First-principles data

r2SCAN on r2SCAN+rVV10 geometries run on bare Mo(110) slab, surface Mo atom (bonded to 10 Mo, and to C and Mo of the adsorbate; 0.1 Å above the adsorbate-free surface's top heavy atom) beside intact adsorbed Mo(C6H6)2, at a coverage of 0.89/nm² (remark: partly dissociated, with a bond stretched by over 18%; at best metastable, as a reacted form is lower) finished: Bader charge of Mo (ground state) = 0.13 e, Bader charge of Mo (with the core hole, counting its charge) = -0.33 e